HSE06 + SOC predicts that the In0.1875Ga0.8125As0.75Sb0.25/AlAs heterojunction on GaAs(001) has a conduction band offset ΔE_c (positive if lower in In0.1875Ga0.8125As0.75Sb0.25) of 0.199 eV, a valence band offset ΔE_v (positive if lower in AlAs) of 1.05 eV, a calculated E_g(In0.1875Ga0.8125As0.75Sb0.25) of 0.726 eV and a calculated E_g(AlAs) of 1.97 eV. HSE06 + SOC gives the In0.375Ga0.625As0.0625Sb0.9375/In0.375Al0.625As0.625Sb0.375 heterojunction on In0.125Al0.875Sb(001) a conduction band offset ΔE_c (positive if lower in In0.375Ga0.625As0.0625Sb0.9375) of 0.222 eV, a valence band offset ΔE_v (positive if lower in In0.375Al0.625As0.625Sb0.375) of 0.472 eV, a calculated E_g(In0.375Ga0.625As0.0625Sb0.9375) of 0.246 eV and a calculated E_g(In0.375Al0.625As0.625Sb0.375) of 0.940 eV. HSE06 + SOC predicts that the In0.4375Ga0.5625As/Al0.5625Ga0.4375As heterojunction on GaAs(001) has a conduction band offset ΔE_c (positive if lower in In0.4375Ga0.5625As) of 0.686 eV, a valence band offset ΔE_v (positive if lower in Al0.5625Ga0.4375As) of 0.486 eV, a calculated E_g(In0.4375Ga0.5625As) of 0.784 eV and a calculated E_g(Al0.5625Ga0.4375As) of 1.96 eV. HSE06 + SOC predicts that the In0.125Ga0.875N/Al0.625Ga0.375N heterojunction on GaN(0001) has a conduction band offset ΔE_c (positive if lower in In0.125Ga0.875N) of 1.06 eV, a calculated E_g(In0.125Ga0.875N) of 2.75 eV and a calculated E_g(Al0.625Ga0.375N) of 4.31 eV. HSE06 + SOC predicts that the In0.625Ga0.375As/Al0.5625Ga0.4375As heterojunction on In0.125Al0.875As(001) has a conduction band offset ΔE_c (positive if lower in In0.625Ga0.375As) of 0.828 eV, a valence band offset ΔE_v (positive if lower in Al0.5625Ga0.4375As) of 0.450 eV, a calculated E_g(In0.625Ga0.375As) of 0.583 eV and a calculated E_g(Al0.5625Ga0.4375As) of 1.86 eV. a dielectric-dependent hybrid + SOC gives the β-Al0.75Ga1.25O3/β-Al0.25Ga1.75O3 heterojunction on β-Al0.25Ga1.75O3(−201) a conduction band offset ΔE_c (positive if lower in β-Al0.75Ga1.25O3) of -0.407 eV, a calculated E_g(β-Al0.75Ga1.25O3) of 5.82 eV and a calculated E_g(β-Al0.25Ga1.75O3) of 5.31 eV. a dielectric-dependent hybrid + SOC gives β-Ga2O3/β-Al0.5In0.5GaO3 on β-Ga2O3(010) a conduction band offset ΔE_c (positive if lower in β-Ga2O3) of -0.108 eV, a calculated E_g(β-Ga2O3) of 5.04 eV and a calculated E_g(β-Al0.5In0.5GaO3) of 4.69 eV. HSE06 + SOC gives the In0.5Ga0.5As0.9375Sb0.0625/Al0.625Ga0.375As0.125Sb0.875 heterojunction on InP(001) a conduction band offset ΔE_c (positive if lower in In0.5Ga0.5As0.9375Sb0.0625) of 0.904 eV, a valence band offset ΔE_v (positive if lower in Al0.625Ga0.375As0.125Sb0.875) of -0.412 eV, a calculated E_g(In0.5Ga0.5As0.9375Sb0.0625) of 0.562 eV and a calculated E_g(Al0.625Ga0.375As0.125Sb0.875) of 1.05 eV. HSE06 + SOC gives the GaAs0.6875Sb0.3125/AlAs0.375Sb0.625 heterojunction on AlAs0.75Sb0.25(001) a conduction band offset ΔE_c (positive if lower in GaAs0.6875Sb0.3125) of 0.311 eV, a valence band offset ΔE_v (positive if lower in AlAs0.375Sb0.625) of 0.118 eV, a calculated E_g(GaAs0.6875Sb0.3125) of 0.821 eV and a calculated E_g(AlAs0.375Sb0.625) of 1.25 eV. a dielectric-dependent hybrid + SOC predicts that the β-Al0.5In0.25Ga1.25O3/β-Al1.5In0.25Ga0.25O3 heterojunction on β-Al0.5Ga1.5O3(−201) has a conduction band offset ΔE_c (positive if lower in β-Al0.5In0.25Ga1.25O3) of 0.752 eV, a calculated E_g(β-Al0.5In0.25Ga1.25O3) of 5.24 eV and a calculated E_g(β-Al1.5In0.25Ga0.25O3) of 6.34 eV. HSE06 + SOC predicts that In0.875Ga0.125As/AlAs0.3125Sb0.6875 on GaSb(001) has a conduction band offset ΔE_c (positive if lower in In0.875Ga0.125As) of 1.19 eV, a valence band offset ΔE_v (positive if lower in AlAs0.3125Sb0.6875) of -0.0453 eV, a calculated E_g(In0.875Ga0.125As) of 0.218 eV and a calculated E_g(AlAs0.3125Sb0.6875) of 1.37 eV. HSE06 + SOC predicts that the Si0.8125Ge0.1875/Si0.0625Ge0.90625Sn0.03125 heterojunction on Si(001) has a conduction band offset ΔE_c (positive if lower in Si0.8125Ge0.1875) of 0.285 eV, a valence band offset ΔE_v (positive if lower in Si0.0625Ge0.90625Sn0.03125) of -0.862 eV, a calculated E_g(Si0.8125Ge0.1875) of 0.980 eV and a calculated E_g(Si0.0625Ge0.90625Sn0.03125) of 0.403 eV. HSE06 + SOC gives In0.375Ga0.625As0.375Sb0.625/AlSb on GaSb(001) a conduction band offset ΔE_c (positive if lower in In0.375Ga0.625As0.375Sb0.625) of 0.896 eV, a valence band offset ΔE_v (positive if lower in AlSb) of 0.275 eV, a calculated E_g(In0.375Ga0.625As0.375Sb0.625) of 0.284 eV and a calculated E_g(AlSb) of 1.46 eV. HSE06 + SOC predicts that the In0.4375Ga0.5625Sb/In0.4375Al0.4375Ga0.125Sb heterojunction on In0.25Al0.75Sb(001) has a conduction band offset ΔE_c (positive if lower in In0.4375Ga0.5625Sb) of 0.488 eV, a valence band offset ΔE_v (positive if lower in In0.4375Al0.4375Ga0.125Sb) of 0.185 eV, a calculated E_g(In0.4375Ga0.5625Sb) of 0.256 eV and a calculated E_g(In0.4375Al0.4375Ga0.125Sb) of 0.930 eV. HSE06 + SOC gives the GaSb/Al0.9375Ga0.0625As0.5625Sb0.4375 heterojunction on AlAs0.55Sb0.45(001) a conduction band offset ΔE_c (positive if lower in GaSb) of -0.0610 eV, a valence band offset ΔE_v (positive if lower in Al0.9375Ga0.0625As0.5625Sb0.4375) of 0.953 eV, a calculated E_g(GaSb) of 0.650 eV and a calculated E_g(Al0.9375Ga0.0625As0.5625Sb0.4375) of 1.54 eV. HSE06 + SOC gives the GaAs0.6875Sb0.3125/AlAs heterojunction on In0.375Al0.625As(001) a conduction band offset ΔE_c (positive if lower in GaAs0.6875Sb0.3125) of 0.184 eV, a valence band offset ΔE_v (positive if lower in AlAs) of 0.796 eV, a calculated E_g(GaAs0.6875Sb0.3125) of 0.758 eV and a calculated E_g(AlAs) of 1.74 eV. HSE06 + SOC gives the InAs0.9375Sb0.0625/In0.3125Al0.6875As0.75Sb0.25 heterojunction on GaSb(001) a conduction band offset ΔE_c (positive if lower in InAs0.9375Sb0.0625) of 0.892 eV, a valence band offset ΔE_v (positive if lower in In0.3125Al0.6875As0.75Sb0.25) of 0.00333 eV, a calculated E_g(InAs0.9375Sb0.0625) of 0.208 eV and a calculated E_g(In0.3125Al0.6875As0.75Sb0.25) of 1.10 eV. HSE06 + SOC predicts that the CdTe/Cd0.375Mg0.625Te heterojunction on CdTe(001) has a conduction band offset ΔE_c (positive if lower in CdTe) of 0.558 eV, a valence band offset ΔE_v (positive if lower in Cd0.375Mg0.625Te) of 0.394 eV, a calculated E_g(CdTe) of 1.27 eV and a calculated E_g(Cd0.375Mg0.625Te) of 2.22 eV. HSE06 + SOC predicts that the In0.375Ga0.625As0.875Sb0.125/In0.0625Al0.625Ga0.3125As0.1875Sb0.8125 heterojunction on InP(001) has a conduction band offset ΔE_c (positive if lower in In0.375Ga0.625As0.875Sb0.125) of 0.888 eV, a valence band offset ΔE_v (positive if lower in In0.0625Al0.625Ga0.3125As0.1875Sb0.8125) of -0.288 eV, a calculated E_g(In0.375Ga0.625As0.875Sb0.125) of 0.502 eV and a calculated E_g(In0.0625Al0.625Ga0.3125As0.1875Sb0.8125) of 1.10 eV. HSE06 + SOC predicts that the In0.375Ga0.625N/Al0.5625Ga0.4375N heterojunction on Mg0.125Zn0.875O(0001) has a conduction band offset ΔE_c (positive if lower in In0.375Ga0.625N) of 1.51 eV, a calculated E_g(In0.375Ga0.625N) of 1.88 eV and a calculated E_g(Al0.5625Ga0.4375N) of 3.95 eV. a dielectric-dependent hybrid + SOC predicts that the β-Al0.5Ga1.5O3/β-Al1.5In0.25Ga0.25O3 heterojunction on β-Ga2O3(010) has a conduction band offset ΔE_c (positive if lower in β-Al0.5Ga1.5O3) of 0.456 eV, a calculated E_g(β-Al0.5Ga1.5O3) of 5.44 eV and a calculated E_g(β-Al1.5In0.25Ga0.25O3) of 6.18 eV. HSE06 + SOC gives the In0.5625Al0.4375As/In0.1875Ga0.8125Sb heterojunction on AlAs0.25Sb0.75(110) a conduction band offset ΔE_c (positive if lower in In0.5625Al0.4375As) of 0.525 eV, a valence band offset ΔE_v (positive if lower in In0.1875Ga0.8125Sb) of -0.924 eV, a calculated E_g(In0.5625Al0.4375As) of 0.908 eV and a calculated E_g(In0.1875Ga0.8125Sb) of 0.509 eV. HSE06 + SOC gives GaAs0.5Sb0.5/Al0.3125Ga0.6875As0.9375Sb0.0625 on InP(001) a conduction band offset ΔE_c (positive if lower in GaAs0.5Sb0.5) of -0.0216 eV, a valence band offset ΔE_v (positive if lower in Al0.3125Ga0.6875As0.9375Sb0.0625) of 0.323 eV, a calculated E_g(GaAs0.5Sb0.5) of 0.741 eV and a calculated E_g(Al0.3125Ga0.6875As0.9375Sb0.0625) of 1.04 eV. HSE06 + SOC gives ZnSe/Zn0.9375Mg0.0625Se on GaAs(001) a conduction band offset ΔE_c (positive if lower in ZnSe) of 0.00320 eV, a valence band offset ΔE_v (positive if lower in Zn0.9375Mg0.0625Se) of 0.0491 eV, a calculated E_g(ZnSe) of 2.32 eV and a calculated E_g(Zn0.9375Mg0.0625Se) of 2.37 eV. HSE06 + SOC gives the In0.375Ga0.625As0.8125Sb0.1875/GaAs0.5625Sb0.4375 heterojunction on InP(001) a conduction band offset ΔE_c (positive if lower in In0.375Ga0.625As0.8125Sb0.1875) of 0.334 eV, a valence band offset ΔE_v (positive if lower in GaAs0.5625Sb0.4375) of -0.149 eV, a calculated E_g(In0.375Ga0.625As0.8125Sb0.1875) of 0.505 eV and a calculated E_g(GaAs0.5625Sb0.4375) of 0.690 eV. HSE06 + SOC gives the In0.5Ga0.5As/InAs0.625P0.375 heterojunction on InP(001) a conduction band offset ΔE_c (positive if lower in In0.5Ga0.5As) of -0.00385 eV, a valence band offset ΔE_v (positive if lower in InAs0.625P0.375) of 0.0490 eV, a calculated E_g(In0.5Ga0.5As) of 0.652 eV and a calculated E_g(InAs0.625P0.375) of 0.697 eV. HSE06 + SOC gives the Si0.1875Ge0.75Sn0.0625/Si heterojunction on Si(110) a conduction band offset ΔE_c (positive if lower in Si0.1875Ge0.75Sn0.0625) of 0.0618 eV and a calculated E_g(Si) of 1.12 eV. HSE06 + SOC predicts that the Zn0.375Cd0.625Se/Zn0.1875Mg0.8125S0.1875Se0.8125 heterojunction on InP(001) has a conduction band offset ΔE_c (positive if lower in Zn0.375Cd0.625Se) of 0.926 eV, a valence band offset ΔE_v (positive if lower in Zn0.1875Mg0.8125S0.1875Se0.8125) of 0.734 eV, a calculated E_g(Zn0.375Cd0.625Se) of 1.62 eV and a calculated E_g(Zn0.1875Mg0.8125S0.1875Se0.8125) of 3.28 eV. HSE06 + SOC gives the In0.5Ga0.5As/In0.25Ga0.75As heterojunction on In0.25Al0.75As(001) a conduction band offset ΔE_c (positive if lower in In0.5Ga0.5As) of 0.0726 eV, a valence band offset ΔE_v (positive if lower in In0.25Ga0.75As) of 0.0610 eV, a calculated E_g(In0.5Ga0.5As) of 0.727 eV and a calculated E_g(In0.25Ga0.75As) of 0.860 eV. a dielectric-dependent hybrid + SOC gives the β-Al0.25In0.25Ga1.5O3/β-Al1.25Ga0.75O3 heterojunction on β-Ga2O3(010) a conduction band offset ΔE_c (positive if lower in β-Al0.25In0.25Ga1.5O3) of 1.30 eV, a calculated E_g(β-Al0.25In0.25Ga1.5O3) of 5.02 eV and a calculated E_g(β-Al1.25Ga0.75O3) of 6.37 eV. HSE06 + SOC gives the GaAs0.3125Sb0.6875/In0.125Al0.875As heterojunction on In0.2325Ga0.7675As(001) a conduction band offset ΔE_c (positive if lower in GaAs0.3125Sb0.6875) of -0.0435 eV, a valence band offset ΔE_v (positive if lower in In0.125Al0.875As) of 1.21 eV, a calculated E_g(GaAs0.3125Sb0.6875) of 0.731 eV and a calculated E_g(In0.125Al0.875As) of 1.90 eV. HSE06 + SOC predicts that In0.375Ga0.625As0.625P0.375/In0.5625Al0.4375P on GaAs(001) has a conduction band offset ΔE_c (positive if lower in In0.375Ga0.625As0.625P0.375) of 0.334 eV, a valence band offset ΔE_v (positive if lower in In0.5625Al0.4375P) of 0.617 eV, a calculated E_g(In0.375Ga0.625As0.625P0.375) of 1.25 eV and a calculated E_g(In0.5625Al0.4375P) of 2.20 eV.